Task: estimate the r2SCAN result for Zn-for-Al substitution at the Σ5 (310)[001] symmetric tilt grain boundary in RuAl of CsCl type (solute swapped for an Al atom 3.2 Å from the plane of the boundary, one per 0.84 nm² of boundary area) (remark: not checked against measurements).
Answer: segregation energy from a substitutional site in bulk RuAl (negative if bound) -0.13 eV

Q: What does RPBE give for P substituting for Ru at the metastable form of the coincidence interface of RuAl(110) with O-terminated α-quartz SiO2(0001) (one solute atom per 1.26 nm², matched at 10:6 surface cells, rotated by 0°, SiO2 strained by 1.1% and -1%) (remark: not checked against measurements; an idealized interface, with no sites tried inside the SiO2; the partner has distorted; the clean interface may be only metastable; the host has moments that may be an artifact; the interface was relaxed in a higher electronic state)?
A: The segregation energy from a substitutional site in bulk RuAl (negative if bound) (most stable site) is -3.71 eV.